Calculated properties

compound	symmetry	system	functional	E_vac − E_F [eV]	observed
δ′-NbN	-	(101̄0) face, 5.1 Å thick	DFT (PBE)	3.40	NbN (phase not stated): work function 3.92 eV
hcp Tc	P6₃/mmc, #194	(101̄0) face, 9.4 Å thick	vdW-DF	4.12	Tc (P63/mmc): work function 4.88 eV (polycrystal)